## SrCuIn3 (I4mm), on the lattice of LaCuIn3
r2SCAN meta-GGA results
density of states within about 0.2 eV of the Fermi level: 0.338 states/eV per atom
Drude plasma energy (mean over directions): 6.011 eV
Drude plasma energy (in the basal plane): 6.054 eV
Drude plasma energy (along c): 5.925 eV
resistivity times mean free path, ρλ (mean over directions): 13.68 10⁻¹⁶ Ω m²
resistivity times mean free path, ρλ (in the basal plane): 13.27 10⁻¹⁶ Ω m²

## SrAu2 (No. 227)
r2SCAN meta-GGA results
density of states within about 0.2 eV of the Fermi level: 0.624 states/eV per atom
Drude plasma energy (mean over directions): 4.224 eV
resistivity times mean free path, ρλ (mean over directions): 16.82 10⁻¹⁶ Ω m²

## Y2NiZnSi2 (No. 25)
HISS results
density of states within about 0.2 eV of the Fermi level: 0.374 states/eV per atom

## TiAs (No. 194), pressure: 2.5 GPa
r2SCAN-L results
density of states within about 0.2 eV of the Fermi level: 0.490 states/eV per atom

## TaS2 (No. 166), -0.8% [1-100] uniaxial strain
r2SCAN+D3(BJ) results
density of states within about 0.2 eV of the Fermi level: 0.494 states/eV per atom
mean Fermi velocity: 5.378 10⁵ m/s
energy relative to the unstrained cell: 0.607 meV/atom
uniaxial stress, positive in tension: -1.308 GPa

## HfPt2Se4Te2 (No. 164), using the TiPt2Se4Te2 cell parameters
optB88-vdW results
remark: doubtful
density of states within about 0.2 eV of the Fermi level: 0.301 states/eV per atom

## GaAlNP (R3m)
r2SCAN meta-GGA results
density of states within about 0.2 eV of the Fermi level: 0.055 states/eV per atom

## NiTe5 (Cmmm), at 1.5 GPa
rVV10 results
density of states within about 0.2 eV of the Fermi level: 0.502 states/eV per atom